Simulation summary

DFT-PBEsol gives a ScYAlN3(11-20) slab [No. 156] (thickness t = 6.3 Å) an ionization potential of 3.4 eV.
DFT-PBE gives a RbLi2H3(11-20) slab [No. 164] (thickness t = 5.0 Å) (remark: doubtful: the cells may differ in a second way, such as a distortion that only some of them made, so their differences needn't come from the stated change) an ionization potential of 3.9 eV.
HSE06@PBE gives a two-dimensional structure of ordered MoS0.5Se1.5 [No. 31] (1-layer) (remark: doubtful) an ionization potential of 5.7 eV.
PW91 gives a LiAlO2(0 0 1) slab [No. 92] (thickness t = 7.9 Å) an ionization potential of 6.4 eV.